{"formula": "In5AgY", "sg": "#123", "xc": "PBEsol", "near-Fermi-level density of states (DOS, window half-width ≈ 0.4 eV) [states/eV per atom]": 0.424}
{"formula": "MgPt7Ge2Bi2", "sg": "Fmmm", "case": "Sb substituting for Ge, 1 in 4", "xc": "AM05", "near-Fermi-level density of states (DOS, window half-width ≈ 0.4 eV) [states/eV per atom]": 0.527}
{"formula": "PdKRb2F6", "sg": "#87", "case": "neutral potassium on the rubidium site, supercell of 30 atoms", "xc": "PBEsol", "near-Fermi-level density of states (DOS, window half-width ≈ 0.4 eV) [states/eV per atom]": 0.304}
{"formula": "Al5NiY", "sg": "#123", "case": "hafnium-on-yttrium substitution, with 25% hafnium", "xc": "r²SCAN+rVV10", "near-Fermi-level density of states (DOS, window half-width ≈ 0.4 eV) [states/eV per atom]": 0.296}
{"formula": "Ti5In3", "sg": "P63/mcm", "xc": "rMS-RPBEl", "near-Fermi-level density of states (DOS, window half-width ≈ 0.4 eV) [states/eV per atom]": 1.121}
{"formula": "purple plague (Al2Au)", "sg": "#225", "case": "tungsten-on-aluminum substitution, 1 of 16 replaced", "xc": "r2SCAN", "near-Fermi-level density of states (DOS, window half-width ≈ 0.4 eV) [states/eV per atom]": 0.255}
{"formula": "PtRhMo3W3", "sg": "#115", "case": "neutral platinum monovacancy, supercell of 32 atoms", "xc": "r2SCAN", "near-Fermi-level density of states (DOS, window half-width ≈ 0.4 eV) [states/eV per atom]": 0.951}
{"formula": "Ta3Zr2C5", "sg": "#166", "xc": "r²SCAN+SOC", "near-Fermi-level density of states (DOS, window half-width ≈ 0.4 eV) [states/eV per atom]": 0.265}
{"formula": "Rh7Ta", "sg": "#225", "case": "neutral interstitial oxygen atom, supercell of 32 atoms", "xc": "r²SCAN+D3(BJ)-ATM", "near-Fermi-level density of states (DOS, window half-width ≈ 0.4 eV) [states/eV per atom]": 0.938}
{"formula": "MAX-phase GaTa2C", "case": "vanadium-on-tantalum substitution, 1 of 16 replaced", "xc": "HSE06", "near-Fermi-level density of states (DOS, window half-width ≈ 0.4 eV) [states/eV per atom]": 0.298}
{"formula": "Zr3O", "sg": "#167", "case": "selenium-on-oxygen substitution, 1 of 8 replaced", "xc": "HSE06", "near-Fermi-level density of states (DOS, window half-width ≈ 0.4 eV) [states/eV per atom]": 0.399}
{"formula": "β′-Mg9Si5", "case": "copper-on-magnesium substitution (11-fold site), 1 of 18 replaced", "xc": "r2SCAN", "near-Fermi-level density of states (DOS, window half-width ≈ 0.4 eV) [states/eV per atom]": 0.186}
{"formula": "Mo2WNbSe8", "sg": "#8", "case": "neutral selenium monovacancy (site 4 of 8), supercell of 24 atoms", "xc": "r2SCAN", "near-Fermi-level density of states (DOS, window half-width ≈ 0.4 eV) [states/eV per atom]": 0.374}
{"formula": "Al5InN3P3", "sg": "#156", "xc": "r²SCAN+D3(BJ)+SOC", "near-Fermi-level density of states (DOS, window half-width ≈ 0.4 eV) [states/eV per atom]": 0.077}
{"formula": "Sn2Hf3Se5Te5", "sg": "#1", "case": "neutral hafnium monovacancy (site 3 of 3), supercell of 30 atoms", "xc": "HSE06+D3(BJ)", "remark": "doubtful: the cell, or its vacuum, may be too small for this result", "near-Fermi-level density of states (DOS, window half-width ≈ 0.4 eV) [states/eV per atom]": 0.256}
{"formula": "ZnCaSi", "sg": "#194", "xc": "SCAN+rVV10", "near-Fermi-level density of states (DOS, window half-width ≈ 0.4 eV) [states/eV per atom]": 0.237}
{"formula": "Ir7Nb5", "sg": "#25", "xc": "GAM", "near-Fermi-level density of states (DOS, window half-width ≈ 0.4 eV) [states/eV per atom]": 0.846}
{"formula": "β-Mn-type Al2Mo3C", "case": "silver-on-molybdenum substitution, 1 of 12 replaced", "xc": "WC", "near-Fermi-level density of states (DOS, window half-width ≈ 0.4 eV) [states/eV per atom]": 0.606}
{"formula": "Au2Mg2Ca", "sg": "#139", "case": "indium-on-magnesium substitution, 1 of 10 replaced", "xc": "LDA", "near-Fermi-level density of states (DOS, window half-width ≈ 0.4 eV) [states/eV per atom]": 0.451}
{"formula": "HgCu2GeSe2Te2", "sg": "#42", "case": "neutral germanium monovacancy, supercell of 32 atoms", "xc": "PBEsol", "near-Fermi-level density of states (DOS, window half-width ≈ 0.4 eV) [states/eV per atom]": 0.454}
{"formula": "BiPd5Mn", "sg": "#123", "case": "neutral manganese on the bismuth site, supercell of 28 atoms", "xc": "SOGGA", "near-Fermi-level density of states (DOS, window half-width ≈ 0.4 eV) [states/eV per atom]": 0.606, "degree of spin polarisation around E_F [%]": 18.18, "net spin magnetisation per cell [μ_B]": 22.07, "maximum local spin moment [μ_B]": 4.075}
{"formula": "CaF2-type Al2Pt", "case": "silicon-on-platinum substitution, 1 of 8 replaced", "xc": "PBEsol", "near-Fermi-level density of states (DOS, window half-width ≈ 0.4 eV) [states/eV per atom]": 0.335}
{"formula": "Ca3Sr2Ba2", "sg": "#166", "case": "neutral calcium on the barium site, supercell of 28 atoms", "xc": "HSE06", "near-Fermi-level density of states (DOS, window half-width ≈ 0.4 eV) [states/eV per atom]": 1.220}
{"formula": "Sn4Ag9Au3", "sg": "#156", "xc": "HSE06", "near-Fermi-level density of states (DOS, window half-width ≈ 0.4 eV) [states/eV per atom]": 0.246}
{"formula": "C15 TiCo2", "sg": "Fd-3m", "case": "Mo substituting for Co, 1 in 16", "xc": "r²SCAN+rVV10", "near-Fermi-level density of states (DOS, window half-width ≈ 0.4 eV) [states/eV per atom]": 1.271}
{"formula": "Pd4Sr2P3Sb", "sg": "#115", "case": "cadmium-on-antimony substitution, 1 of 4 replaced", "xc": "HSE06", "near-Fermi-level density of states (DOS, window half-width ≈ 0.4 eV) [states/eV per atom]": 0.389}
{"formula": "Ru3TaB", "sg": "#221", "case": "neutral tantalum monovacancy, supercell of 35 atoms", "xc": "PBEsol", "near-Fermi-level density of states (DOS, window half-width ≈ 0.4 eV) [states/eV per atom]": 0.554}
{"formula": "Bi4Ag4Pb3Ca", "sg": "#8", "xc": "WC", "near-Fermi-level density of states (DOS, window half-width ≈ 0.4 eV) [states/eV per atom]": 0.274}
{"formula": "NiRe3Y2Si4", "sg": "#115", "xc": "vdW-DF2", "near-Fermi-level density of states (DOS, window half-width ≈ 0.4 eV) [states/eV per atom]": 0.627}
{"formula": "Zn2PdMg5", "sg": "#69", "case": "nickel-on-palladium substitution, 1 of 4 replaced", "xc": "HSE06", "near-Fermi-level density of states (DOS, window half-width ≈ 0.4 eV) [states/eV per atom]": 0.281}
{"formula": "NbZrHf2N4", "sg": "#123", "case": "neutral niobium monovacancy, supercell of 32 atoms", "xc": "PBEsol", "near-Fermi-level density of states (DOS, window half-width ≈ 0.4 eV) [states/eV per atom]": 0.331}
{"formula": "Ru2Ba3NaO9", "sg": "#164", "xc": "HSE06", "near-Fermi-level density of states (DOS, window half-width ≈ 0.4 eV) [states/eV per atom]": 0.450}